Calculated properties

Crystal, Space group, System, Functional, Remark, Result
Pt2Fe2V, -, "slab cut parallel to the (001) plane, about 8 Å thick ({110} on the underlying tetragonal axes), with Ir for the outermost Pt", vdW-DF-C09, doubtful, "near-Fermi-level density of states (DOS, window half-width ≈ 0.2 eV) 1.217 states/eV per atom; electron spin polarization in an energy window around E_F -27.46 %; maximum spin magnetic moment on a single atom 2.702 μ_B"
LaAu2Ag2, I4/mmm, "(101) surface, 11.5 Å film", HSE, -, "near-Fermi-level density of states (DOS, window half-width ≈ 0.2 eV) 0.374 states/eV per atom"
CuNiCo5, R3m, "(11-20) surface, 6.1 Å film", GGA-PBEsol, -, "near-Fermi-level density of states (DOS, window half-width ≈ 0.2 eV) 1.093 states/eV per atom; electron spin polarization in an energy window around E_F -73.81 %; maximum spin magnetic moment on a single atom 1.892 μ_B"
Nb5Se4, I4/m, -, BLYP, -, "near-Fermi-level density of states (DOS, window half-width ≈ 0.2 eV) 0.572 states/eV per atom"